First-principles data

Within r2SCAN+rVV10, bilayer InSb₂S₄Cl (remark: this method failed a lab check: normal stiffness) is found to have an interfacial normal stiffness of 87.8 GPa/nm.